When CoPtTeO6 (P42nm) is calculated with r2SCAN+U, the Curie-Weiss temperature θCW is -51 K.
We ran r2SCAN+U on PbMgNiF6 (P-31c) and found that its Curie-Weiss temperature θCW is -1.0 K.